DFT results

Sr2ZnO3 in Immm, substitutional P on the O site (P_O) (next to 1 Zn), 1 in 15 / MACE-MPA-0 (machine-learned potential) / energy of substitution: 5.31 eV
Cs2TaClBr5 in I4mm, substitutional Te on the Cl site (Te_Cl), 1 in 4 / HSE06 (remark: doubtful: it includes the strain energy of another functional's geometry) / energy of substitution: 1.24 eV
Li5AuO4 in C2/m, substitutional S on the O site (S_O), 1 in 16 / MACE-MPA-0 (machine-learned potential) / energy of substitution: 2.58 eV
SrRhCoSi2 in I-4m2, substitutional Sn on the Si site (Sn_Si), 1 in 10 / r²SCAN+rVV10 / energy of substitution: 0.97 eV